We ran DD-PBE0 on HSE06 geometries on Li on Ga's site next to Sc on Ga's site in wurtzite GaN (P63mc) (charge 0, spin 1, about Cs symmetry, nucleus: Ga with 4 N at 1.93 to 1.94 Å, 1.94 Å from the atom with the most spin, mean of 2 alike) and found that its quadrupole coupling eQVzz/h of ⁶⁹Ga is 12.4 MHz and its net spin on the atom (in its Voronoi cell) is -0.006 electrons.